Crystal, Space group, Case, Method, Remark, Result
3C-SiC, F-43m, "I on C's site, charge +1", PBEsol (partly with r²SCAN force constants) + T-matrix, "not checked against measurements; the defect's scattering is probably a little low; a charged defect's resonance can depend on the cell's size; from a small supercell, whose images affect the defect strongly", "f_res,min from the phonon scattering phase shifts, sharp or broad resonance 3.3 THz"
H-terminated (111) face of diamond, -, "neutral As atom on C's site, periodic surface cell, 0.88 nm²", RPBE//r²SCAN+rVV10, r2SCAN+rVV10 missed its lab check; a carrier lies partly on the slab's underside; its electronic state is in doubt, "energy of segregation from the 8th to the 2nd atomic layer (negative when favoured) -1.62 eV; segregation energy from the eighth atomic layer to the third atomic layer (negative if favourable) -0.62 eV; segregation energy to the fourth atomic layer, referenced to the eighth layer (negative if favorable) -0.18 eV; segregation energy from the eighth atomic layer to the top atomic layer, with that site's H gone to the gas as ½ H2 (negative if favourable) -6.05 eV"
CH4 adsorbed on the hydroxylated (1-102) surface of α-Al2O3 carrying 4.1 terminal and 4.1 bridging OH per nm², -, "adsorbed as the whole molecule, 0.82 per square nanometre", r²SCAN+rVV10, -, shortest nonbonded H···Al distance between adsorbate H and surface Al 2.95 Å; largest change in C–H bond distance upon adsorption 0.006 Å
zincblende SiGe, -, "interstitial F neighboring P substituting for Ge, an ordered alloy, charge 0, C3v symmetry, atom: the defect's F, with 1 Si as neighbours", r2SCAN, -, "maximum eigenvalue of the atom's 3×3 on-site Hessian block (all other atoms frozen) 11.9 eV/Å²; on-site IFC (intermediate axis, other atoms fixed) 4.53 eV/Å²; on-site force constant along the softest direction (all other atoms fixed) 4.52 eV/Å²"
added P atom in a-Ru46W28N26, -, "largest-void insertion with ionic relaxation, mean of the per-site values", RPBE on r²SCAN geometries, not checked against measurements; a learned potential made the glass; the glass settled further at some sites, formation energy in the P-rich limit (bulk P reference) -0.49 eV
rocksalt PbSe, Fm-3m, Ir substituting for Pb, HSE06 + a hydrogenic model with r²SCAN's band mass, "spin-orbit coupling matters here, and is left out; less sure for a partly filled d or f shell; this method missed its lab check", transition level ε(0/+1) measured from the VBM 0.72 eV; transition level ε(0/+1) measured down from the CBM 0.00 eV
uncovered (111) face of gold, -, "Al atom (in C2H6Al; bonded to 2 C, and to 2 Au of the surface) of the adsorbed product of the step AlMe3 → AlMe2* + Me*, θ = 0.86 nm⁻²", PBEsol ΔSCF on r²SCAN+rVV10 geometries, "its lab check passed, but had no case like this; the real surface's full reconstruction is left out; its calibration, in a metal, may not carry over; the product may have lower forms", Al 2p3/2 core-level binding energy relative to EF (calibrated against one experimental peak) 72.40 eV
vapor-phase ligand metathesis of SiF4 with SiH(CH3)3 giving SiHF3 and SiF(CH3)3, -, -, ωB97M-V//ωB97X-D3(BJ), not checked against measurements, ΔH‡(298 K) relative to separated reactants on the singlet surface 138.3 kJ mol⁻¹
amorphous In-Ga-Zn-O (In:Ga:Zn = 2:1:2), -, "In atom (bonded to 5 O and 1 H; to 5 O without the defect; 1.78 Å from the defect) at an O vacancy holding one H (charge +1; as H on metal; the missing O was bonded to 3 In and 1 Zn; nearest metals In at 1.8 Å, Zn at 2.0 Å, In at 2.2 Å, Ga at 3.5 Å and Zn at 3.7 Å)", LAK on r²SCAN geometries, "such values missed their lab check, which had only other elements; a learned potential made the glass; includes a lasting rearrangement of the glass", ¹¹⁵In nuclear quadrupole coupling constant (C_Q) -170 MHz
uncovered (111) face of aluminum, -, "band of the Mo-Cl stretch of Cl bonded to Mo (one mode per cell) at the reacting site after the step MoO2Cl2 → MoOCl2* + O*, supercell cross-section 1.1 nm²", r²SCAN+rVV10, such values missed their lab check in r2SCAN+rVV10; the product may have lower forms, harmonic frequency 332 1/cm
SiClI* → SiCl* + I* on Si/Ti-terminated Ti5Si3(0001), -, -, rev-vdW-DF2, not checked against measurements; the program warned about an electronic state, energy of reaction with all species adsorbed separately -0.87 eV
NH3-assisted hydrolysis of the Si–N bond in the silicon nitride cluster model Si(NHSiH3)(OH)2-NHSiH3 in aqueous solution, -, "3 added explicit waters, c(etchant) = 1 mol/L, along the associative path", r²SCAN-D4/SMD//B3LYP-D4, this method missed its lab check, "ΔGRC relative to isolated reactants (T = 25 °C) 7.6 kJ mol⁻¹; G(TS1) − G(separated reactants) for Si–O bond formation with H transfer at 25 °C 42.7 kJ mol⁻¹; ΔG of the first intermediate (adduct) vs. separated reactants at 25 °C 45.2 kJ mol⁻¹; relative free energy of the second transition structure (H transfer) at 25 °C, with the sum of the isolated reactants set to zero 50.2 kJ mol⁻¹; ΔG of the second intermediate vs. separated reactants (adduct, 25 °C) 27.8 kJ mol⁻¹; G(product complex) − G(separated reactants) at 25 °C -23.8 kJ mol⁻¹"
a Ge dangling bond (backed by two Ge and one Si) with B in place of the Ge near the interface of SiO2 on relaxed Si0.25Ge0.75(001), -, 0.5 Å into the Si0.25Ge0.75 from interface 2, HSE06, one site in one model, "integrated spin density in charge state -1 1 μB; minimum bond length at the B atom (B–Si bond), charge state -1 1.968 Å; atomic charge of B in the intrinsic atomic orbital basis, charge state -1 -0.70 e; max. Hirshfeld spin per atom (B, q = -1) 0.52 μB"
HfZrO4 (hafnium zirconium oxide), Pc, "Ta substituting for Hf neighboring Si substituting for Hf, polar orthorhombic phase, Hf and Zr in alternate (001) planes, charge +1, C1 symmetry, atom: the defect's Si, with 4 O as neighbours", r2SCAN, -, "maximum eigenvalue of the atom's 3×3 on-site Hessian block (all other atoms frozen) 41.0 eV/Å²; on-site IFC (intermediate axis, other atoms fixed) 37.6 eV/Å²; on-site force constant along the softest direction (all other atoms fixed) 27.2 eV/Å²"
Ga2O3 in the amorphous phase, -, "O atom (bonded to 3 Ga; 2.81 Å from the defect) at interstitial H (charge +1; as a hydroxyl; nearest metals Ga at 2.5 Å, Ga at 2.5 Å, Ga at 2.6 Å, Ga at 2.8 Å and Ga at 2.8 Å)", HSE06 on r²SCAN geometries, such values missed their lab check; a learned potential made the glass, ¹⁷O NMR quadrupolar coupling parameter C_Q -4.26 MHz
the aqueous cleavage of the Si-Ge bond of SiH2(GeH3)-GeH3 (a cluster model of SiGe) by HF, -, "4 further explicit waters, etchant at 1 mol/L, associative path", ωB97M-V/SMD//B3LYP-D4, this method missed its lab check, "ΔGRC relative to isolated reactants (T = 25 °C) 27.4 kJ mol⁻¹; G_rel of the 1st TS (Si–F formation with 2-fold H transfer, 25 °C, separated reactants as reference) 72.3 kJ mol⁻¹; ΔG of the first intermediate (adduct) vs. separated reactants at 25 °C 66.7 kJ mol⁻¹; G(product complex) − G(separated reactants) at 25 °C -41.1 kJ mol⁻¹"